compound  space group  theory  refractive index n  birefringence magnitude  measured
Sr$_3$Ga$_2$O$_6$  I4/mmm, No. 139  HSE06, of the electrons alone, at long wavelengths  1.887  0.060  -
antiperovskite Mg$_3$AsN  Pm$\bar{3}$m, No. 221  r²SCAN, of the electrons alone, at long wavelengths  2.930  0.000  -
ordered Ge$_{0.5}$Si$_{0.5}$O$_2$  P3$_1$21, No. 152  r²SCAN, of the electrons alone, at long wavelengths  1.627  0.017  -
La3SmFe4O12  Pm, no. 6  HSE06, on the structure from r²SCAN+U, of the electrons alone, at long wavelengths  2.278  0.028  -
sodalite-type Sr$_4$Al$_6$O$_{12}$Se  -  r²SCAN, of the electrons alone, at long wavelengths  1.660  0.000  -
SrAl$_2$O$_4$ (strontium monoaluminate)  P2$_1$/c, No. 14  r²SCAN, of the electrons alone, at long wavelengths  1.665  0.021  SrAl2O4 (P21): refractive index 1.663 (at 589 nm, greatest principal value)
LaAgO$_2$  R$\bar{3}$m, No. 166  B3LYP, of the electrons alone, at long wavelengths  1.991  0.014  -
Ba$_8$Sr$_7$CaBi$_8$In$_8$O$_{48}$  P1, No. 1  B3LYP, of the electrons alone, at long wavelengths  2.185  0.011  -